Computed values

We ran HSE06 hybrid DFT on TlRbS2 (space group I4/mcm) and found that its computed VBM–CBM gap is 2.37 eV.